Ge1 Mg1 Na4 Se6 Si1 (space group P1) | HSE06 hybrid DFT | density 3.661 g/cm³ | mean distance to the nearest neighbour 2.548 Å | lattice constant a 7.105 Å | lattice constant b 7.097 Å | lattice constant c 7.115 Å | mean distance from Si to its 4 nearest neighbours 2.289 Å
Li2YO6I (space group R-3), (11-20) surface, 10.3 Å film | DFT-LDA (remark: doubtful: it includes the strain energy of another functional's geometry) | surface energy 1.51 J/m²
Ag1 In2 Sc3 (space group P4/mmm), (110) face, film thickness 4.7 Å | rMS-RPBEl | work function 3.51 eV
Zr4NiP (space group P4/mcc), (101) surface, 8.1 Å film | DFT-LDA | density of states within about 0.2 eV of the Fermi level 1.020 states/eV per atom